r2SCAN+rVV10 run on rhombohedral Cu3Na2KP2 [R-3m] finished: harmonic mean of the directional hole effective masses = 0.293 m_0
MS0 run on trigonal Cu2GaScO4 [P-3m1], superlattice with 1/1 periodicity (remark: doubtful) finished: harmonic mean of the directional hole effective masses = 3.171 m_0
DFT-LDA run on CdZn2S3 [P3m1] finished: harmonic mean of the directional hole effective masses = 0.399 m_0
DFT (PBEsol) run on cubic AuCa2P [Fm-3m] (remark: doubtful: the gap is so narrow that the bands may be inverted) finished: harmonic mean of the directional hole effective masses = 0.077 m_0
TASK run on rhombohedral RbTaO3 (rubidium tantalate) [R-3] finished: harmonic mean of the directional hole effective masses = 1.973 m_0
r2SCAN meta-GGA run on MgPb3S3Se [R3m] finished: harmonic mean of the directional hole effective masses = 0.214 m_0
SG4 run on NaCuC2 [P4/mmm] finished: harmonic mean of the directional hole effective masses = 1.613 m_0, Hill-averaged shear modulus GH = 22.53 GPa, aggregate Young's modulus Y (VRH) = 57.74 GPa, elastic stiffness coefficient c11 = 39.75 GPa, elastic stiffness coefficient c12 = 12.10 GPa
optB88-vdW run on monoclinic Li2Rb2SiO4 [C2/m] finished: harmonic mean of the directional hole effective masses = 2.078 m_0